First-principles data

Task: estimate the r²SCAN result for CuTe2 [Pa-3].
Answer: ρ 7.24 g/cm3, energy above the convex hull of competing phases 48 meV per atom, energy of cohesion 2.82 eV per atom and density of states at the Fermi level 0.60 per eV per atom

Task: estimate the r²SCAN+rVV10 result for Cl6Rb2W [I4/mmm].
Answer: ρ 3.88 g/cm3, energy above the convex hull of competing phases -57 meV per atom and energy of cohesion 3.72 eV per atom

Q: What does r²SCAN+U give for F2Fe [Fddd]?
A: The ρ is 3.82 g/cm3 and the energy above the convex hull of competing phases is 74 meV per atom.
When F2Fe (rutile, P42/mnm) is measured, the density is 4.28 g/cm³.

Q: What does r²SCAN give for BaPd2Sn2 [P4/nmm]?
A: The ρ is 7.95 g/cm3, the energy above the convex hull of competing phases is -26 meV per atom, the energy of cohesion is 4.10 eV per atom and the density of states at the Fermi level is 0.52 per eV per atom.

Task: estimate the r²SCAN result for B2CaIr2 [Fddd].
Answer: ρ 10.12 g/cm3, energy above the convex hull of competing phases -107 meV per atom, energy of cohesion 6.52 eV per atom and density of states at the Fermi level 0.14 per eV per atom

Task: estimate the r²SCAN result for Al2Ni3Si5 [I4/mmm] (spin polarisation off).
Answer: ρ 4.67 g/cm3, energy of cohesion 4.71 eV per atom and density of states at the Fermi level 0.23 per eV per atom

Q: What does r²SCAN+U give for CrF6KSr [P31c]?
A: The ρ is 3.91 g/cm3 and the energy above the convex hull of competing phases is 23 meV per atom.

Q: What does r²SCAN give for MnSnTc2 [Fm-3m]?
A: The ρ is 9.95 g/cm3, the energy above the convex hull of competing phases is 32 meV per atom, the energy of cohesion is 4.75 eV per atom and the density of states at the Fermi level is 0.81 per eV per atom.

Task: estimate the r²SCAN+U result for Na4FeO5 [C2/m].
Answer: ρ 3.32 g/cm3 and energy above the convex hull of competing phases 74 meV per atom

Task: estimate the r²SCAN result for AsMnTi [Pnma].
Answer: ρ 6.74 g/cm3, energy of cohesion 4.35 eV per atom and density of states at the Fermi level 0.258 per eV per atom

Task: estimate the r²SCAN result for Al2LaNi [Pnma].
Answer: ρ 5.42 g/cm3, energy above the convex hull of competing phases 142 meV per atom, energy of cohesion 4.41 eV per atom and density of states at the Fermi level 0.87 per eV per atom

Q: What does r²SCAN+U give for Co3Fe8O16 [P2/m]?
A: The ρ is 5.03 g/cm3.